Crystal	Case	Functional	Distance of the struck atom from its site (at 78.21 fs) [Å]	Distance of the struck atom from its site (at 115.29 fs) [Å]	Distance of the struck atom from its site (at 172.8 fs) [Å]	Distance of the struck atom from its site (at 255.3 fs) [Å]	Distance of the struck atom from its site (at 382.8 fs) [Å]	Distance of the struck atom from its site (at 577.8 fs) [Å]
antimony telluride	primary knock-on antimony atom, tetradymite structure, PKA bonded to 6 Te, 140-atom supercell at 0 K, r2SCAN+rVV10 lattice, recoil about 3° off a bond axis, pointing toward that neighbour, 3° from the nearest bond direction, 54° from the c axis, impact parameter 0.1 Å with the Te atom 3.0 Å ahead, single trajectory at 14.3 eV recoil energy	r²SCAN molecular dynamics	1.18	0.99	0.64	0.14	0.09	1.08